Computed values

gaseous HfCl3(NEtMe), name: trichloro(ethylmethylamido)hafnium by G0W0@ωB97X-D3(BJ)//ωB97X-D3(BJ) (remark: not checked against measurements) → binding energy of the occupied level numbered 7 from the HOMO, degenerate sets counted once 12.9 eV, binding energy of the occupied level numbered 8 from the HOMO, degenerate sets counted once 13.2 eV, binding energy of the occupied level numbered 9 from the HOMO, degenerate sets counted once 13.6 eV, binding energy of the occupied level numbered 10 from the HOMO, degenerate sets counted once 13.7 eV, binding energy of the occupied level numbered 11 from the HOMO, degenerate sets counted once 14.5 eV, binding energy of the occupied level numbered 12 from the HOMO, degenerate sets counted once 14.8 eV
Ruddlesden-Popper Ba4Ti3O10, (001) film at -2% biaxial strain, space group Fmm2, the ideal Ruddlesden-Popper cell's axes a ≤ b by r2SCAN+rVV10 (remark: not checked against measurements; functionals disagree on whether it's polar) → avg. Ti polar shift ∥ a 0.024 Å, average polar shift of Ti in the b direction 0.024 Å, average polar shift of Ti in the c direction 0.000 Å
antiferrodistortive SrTiO3, Cr_Ti center, total magnetization (μB): 0 for q = +2, 1 for q = +1 by HSE06 (remark: the same atoms are lower as another defect; depends on the cell's size; may include a distortion of the host itself; such values missed their lab check) → relaxation energy in charge state +2, from the equilibrium geometry of charge state +1 0.96 eV, SHR in charge state +2, from the geometry of charge state +1 21, energy of the effective phonon mode at charge +2, 1D configuration coordinate for the +2/+1 transition 36 meV, relaxation energy in charge state +1, from the equilibrium geometry of charge state +2 1.00 eV, SHR in charge state +1, from the geometry of charge state +2 24, energy of the effective phonon mode at charge +1, 1D configuration coordinate for the +2/+1 transition 33 meV
HfO2 (Pca21), C on O's site, on the O site with 4 Hf neighbours at a mean 2.18 Å, net spin 0 μB at charge +2 and 1 μB at charge +1, in a metastable form at charge +2 by r2SCAN (remark: such energies were too low in their lab check) → vertical photoluminescence energy for electron capture at charge +2 1.76 eV, E_abs for electron photoemission to the conduction band from q = +1 (vertical) 4.33 eV, vertical luminescence energy for valence-band hole capture, initial defect charge +1 0.61 eV, E_abs for hole photoemission to the valence band from q = +2 (vertical) 3.18 eV
the gas-phase oxidative addition Ni(CO)3 + HF → NiHF(CO)3 by ωB97M-V//ωB97X-D3(BJ) → κ_Eck at 100 °C for the highest-lying TS 1.4, κ_Eck at 200 °C for the highest-lying TS 1.2, κ_Eck at 300 °C for the highest-lying TS 1.2, κ_Eck at 400 °C for the highest-lying TS 1.1
reaction TiCpCl3* → Ti(cyclo[CCHCHCHCH])Cl3* + H* on Al-terminated γ-TiAl(110) precovered with 7.3 Cl per nm², slab area 1.37 × 10⁻¹⁴ cm² per cell by rev-vdW-DF2 (remark: this method missed its lab check on clean surfaces' barriers; the surface itself rearranges; the layer rearranges into a lower form than its reference; counts from the reactant's rearranged layer; the top may be too high, as its layer is in a higher form than the reactant's; the search may have missed a lower arrangement of the layer; may include a further rebuilding of the surface; the layer is metastable) → transition-state energy relative to the adsorbed reactant 1.30 eV
SiH3CH3 adsorbed on Co/Si-terminated CoSi(100) precovered with 1.9 ethylcyclopentadienyl groups per square nanometre, slab area 1.56 × 10⁻¹⁴ cm² per cell by optB88-vdW//rev-vdW-DF2 (remark: the same calculation in rev-vdW-DF2 missed its lab check on clean surfaces; it may split as it lands) → adsorption energy (negative values indicate binding) -1.15 eV
wurtzite Al0.75Sc0.25N with 2.08% Ca on the cation sublattice and 2.08% O on the anion sublattice, unstressed, one Al35Sc12CaN47O SQS, uniform polarity inversion across the flat-layer hexagonal state by LDA (remark: the same calculation in r2SCAN+rVV10 missed its lab check; real films switch at far lower fields) → intrinsic coercive field from max. dE/dP along the path, forward switching 13.2 MV/cm, intrinsic Ec from the steepest slope of the path (backward) 13.0 MV/cm
gas-phase proton-transfer reaction GeH2F2 + HF → GeHF3 + H2 by PBE0-D3(BJ)//ωB97X-D3(BJ) (remark: the same calculation in ωB97M-V missed its lab check on activation energies) → enthalpy barrier at 298 K with respect to the free reactants on the singlet potential energy surface 128.0 kJ/mol
pristine W(110) slab, band of the C-O stretch of CO bonded to Mo (the highest in wavenumber of 3 such; one mode per cell) at the reacting site after the step Mo(CO)6 → Mo(CO)5* + CO*, computational cell 1.1 nm² in area by rev-vdW-DF2 (remark: the product may have lower forms) → avg. bond length (stretching bonds) 1.151 Å
α-Al2O3 (R-3c, no. 167), C_O-Ga_Al, charge -1, spin 1/2, about C1 symmetry, nucleus: Al with 5 O at 1.88 to 2.05 Å and 1 C at 1.89 Å, 1.89 Å from the atom with the most spin by r2SCAN on HSE06 geometries → ²⁷Al quadrupolar coupling constant -15.3 MHz, spin density integrated over the atom's Voronoi cell 0.011 electrons
intermediate of the gas-phase ligand exchange PtH2(MeCp)(CH3) + AlH3 → PtH3(MeCp) + AlH2(CH3), singlet, with both the reactant and the product bonds by ωB97X-D3(BJ) → Al-C bond distance (bond that forms during the reaction) 2.09 Å, Mayer bond index of the Al-C bond that the reaction creates 0.71
bare α-quartz SiO2(0001), closed by siloxane bridges, etch step (*O)4Si + HF(g) → (*O)3SiF + *OH (HF breaking the Si-O back bond), periodic surface cell, 1.44 nm² in area by HSE06-D3(BJ)//r2SCAN+rVV10 (remark: not checked against measurements) → minimum ΔE_rxn over the sites sampled (separated reactants → product) -0.99 eV
a Si dangling bond (backed by three Si) with added NH2 near the interface of Al2O3 on Si(001), 0.9 Å into the Si from interface 1, the upper (001) face of Si against Al2O3 by r2SCAN (remark: one site in one model; the passivant also bonds to other atoms; its depth differs with its charge; this method missed its lab check) → r(N-H) at charge 0 1.024 Å, ν̃_harm(N-H), charge state 0 3321 cm^-1, anharmonic ν̃(N–H) stretch, charge state 0 3117 cm^-1, harmonic N–D stretching frequency, charge state 0 2426 cm^-1, anharmonic N-D stretch wavenumber at charge state 0 2318 cm^-1
a single Re adatom on bare NiSi(010), in the setting Pnma, whose b is the shortest axis, including any reaction with the surface by r2SCAN+rVV10 (remark: this method missed its lab check; it reacts with the surface, and a lower structure may well be missing; the thin slab distorts; the surface is metastable, as it has a lower form) → energy required to remove the adatom from the surface to vacuum as a free atom 7.01 eV
non-crystalline In–Ga–Zn oxide with [In]:[Ga]:[Zn] = 1:2:1, Ga atom (bonded to 5 O; 3.87 Å from the defect) at an O vacancy holding two H (charge 0; as two H on metals; the missing O was bonded to 2 Ga and 1 Zn; nearest metals Ga at 1.7 Å, Zn at 2.6 Å, Ga at 2.6 Å, Ga at 3.1 Å and Ga at 3.1 Å) by r2SCAN (remark: such values missed their lab check; a learned potential made the glass; includes a lasting rearrangement of the glass) → C_Q(⁷¹Ga) 14.4 MHz, ηQ 0.86